First-principles data

compound & space group & case & theory & total spin magnetic moment of the cell [μ_B] & largest local spin magnetic moment μ_spin [μ_B] \\
\hline
ilmenite-type sodium niobate & R-3, No. 148 & neutral niobium monovacancy (V(Nb)), 40-site supercell & DFT-PBE & 5 & 0.806 \\
MoSTe & - & P substituting for S in a sheet, 8.33% P & revPBE & 0.986 & 0.330 \\
lithium aluminate & P3m1, No. 156 & lead substituting for aluminum (Pb(Al)), 1-in-9 replacement & WC & 1 & 0.164 \\
Hf2TiVO8 & Pm, No. 6 & fluorine substituting for oxygen (F(O)) (site 3 of 8), 1-in-16 replacement & DFT-PBEsol & 3 & 1.101 \\